Calculated properties

Formula & Symmetry & Method & Formation energy from the elements [eV atom⁻¹] \\
\hline
Y2Te3 & C2/m & r2SCAN+D4 & -1.64 \\
orthorhombic SnScS2Br & Pnma, no. 62 & r2SCAN+rVV10 & -1.47 \\